Computed values

Compound	Symmetry	System	Functional	Remark	Result
As2 Hf1 W1	Pmc2_1	-	PBEsol	-	volume 18 Å³/atom
Al1 As5 B2 Ga2	Cm	(010) face, 7.4 Å thin film	r2SCAN	-	theoretical band gap 1.1 eV
La1 O6 Sc2 Y1	Pmn2_1	(010) face, 11.5 Å thin film	r2SCAN	-	surface energy 1.3 J/m2
Ti6ZnTe2	P-62m	(10-10) surface, 12.2 Å film	r2SCAN+rVV10+SOC	-	density of states within about 0.2 eV of the Fermi level 1.199 states/eV per atom
Hf2Zn	I4/mmm	Zr substituting for Hf, 1 in 18	r2SCAN+SOC	doubtful: it includes the strain energy of another functional's geometry	substitution energy 0.0 eV
Co2 Ni4 Pd3	C2/m	(001) face, 11.0 Å thin film	HSE06	-	net moment 1.0 μB/atom
Au3 Sb2	Pbam	(010) face, 12.6 Å thin film	r2SCAN	doubtful	work function 4.6 eV
Al6 Co2 Ni3 Rh1	P4mm	Ga on the Al site (site 4 of 6), 1 out of 24	BEEF-vdW	-	density of states within about 0.4 eV of the Fermi level 0.455 states/eV per atom; spin polarisation near the Fermi level 2.97 %; largest spin moment on one atom 0.251 μB
As1 Se5 Y6	C2/m	(010) face, 12.1 Å thin film	HSE06	-	work function 2.6 eV
AlB2P3	P3m1	Si substituting for B (site 4 of 4), 25% Si	r2SCAN	-	theoretical gap between filled and empty levels 0.000 eV
Co3 Mn3 Si2	R3m	(11-20) face, 7.9 Å thin film	r2SCAN	-	work function 4.4 eV
LaCoGe2	Cmcm	(001) surface, 6.3 Å film	HSE06	-	work function 3.9 eV